Calculated properties

We ran ωB97M-V/SMD//B3LYP-D4 on aqueous-phase scission of the germanium–tellurium bond in GeH2(OH)-TeGeH3 (a molecular model for GeTe) by HCl (3 further explicit waters, etchant at 1 mol/L, its parts already together, direct path with no adduct) (remark: this method missed its lab check) and found that its Gibbs energy barrier at 25 °C (largest rise from the reactants or any minimum reached first) is 56.4 kJ/mol and its log10 of the Eyring rate per bond in s⁻¹ (25 °C, 1 mol/L of preassociated etchant) is 2.9.
When a Zn atom (neighbours O at 1.89, 1.89, 2.15 and 2.32 Å; nearest metal Ga at 2.79 Å; 4.29 Å from the defect) at an O vacancy (charge +1; the missing O was bonded to 1 In and 2 Ga; nearest metals Ga at 1.7 Å, Ga at 2.2 Å, In at 2.5 Å, Ga at 3.1 Å and Ga at 3.4 Å) in amorphous In-Ga-Zn-O (In:Ga:Zn = 1:4:1) is calculated with r2SCAN (remark: a learned potential made the glass; this form is never the stable one in HSE06), the net s spin on the atom (in its PAW sphere) is 0.003 electrons, the net p spin on the atom (in its PAW sphere) is 0.001 electrons and the net d spin on the atom (in its PAW sphere) is 0.001 electrons.